Simulation summary

PBEsol gives CaO12Sb4Sr (space group P-31m) an enthalpy of formation of -2.01 eV atom⁻¹.

SevenNet-0 (machine-learned potential) predicts that Br4FLi5 (space group I4/mmm) has an enthalpy of formation of -1.75 eV atom⁻¹.

PBE+U gives BaNiCr3O8 (space group R-3m) an enthalpy of formation of -2.11 eV atom⁻¹.

LDA gives CuNiO2 (space group Pmmm) (remark: doubtful: it includes the strain energy of another functional's geometry) an enthalpy of formation of -0.78 eV atom⁻¹.

r²SCAN+rVV10 gives AgK5S3 (space group P-62m) an enthalpy of formation of -1.01 eV atom⁻¹.

PBE gives Ca2O7Zn5 (space group R3m) an enthalpy of formation of -1.76 eV atom⁻¹.

revTPSS gives Cd5Te6Zn (space group C2/m) (remark: doubtful: it includes the strain energy of another functional's geometry) an enthalpy of formation of -0.23 eV atom⁻¹.

PBEsol predicts that Pb3HfNb2O9 (space group Cmmm) has an enthalpy of formation of -2.27 eV atom⁻¹.

rSCAN gives Sn4GeSi3 (space group Pmm2) an enthalpy of formation of 0.14 eV atom⁻¹.

SevenNet-l3i5 (machine-learned potential) gives Cl3Cs2I3Pt (space group R3m) an enthalpy of formation of -1.11 eV atom⁻¹.

PBEsol gives Mg3Pb5S7Se (space group R3m) an enthalpy of formation of -0.84 eV atom⁻¹.

PBE predicts that MoO9Re2 (space group I4/mmm) (I4/mmm ordering, 67% unlike pairs) has an enthalpy of formation of -1.75 eV atom⁻¹.

PBEsol gives ordered GaP0.25Sb0.75 (space group Pmm2) an enthalpy of formation of -0.16 eV atom⁻¹.

MACE-MPA-0 (machine-learned potential) predicts that BiCsO6Ti2 (space group P4/mmm) has an enthalpy of formation of -2.41 eV atom⁻¹.

PBE+U gives BaMnO8P2 (space group P-3m1) an enthalpy of formation of -2.70 eV atom⁻¹.

r2SCAN predicts that O4TiV (space group Cmmm) (remark: doubtful: it includes the strain energy of another functional's geometry) has an enthalpy of formation of -2.98 eV atom⁻¹.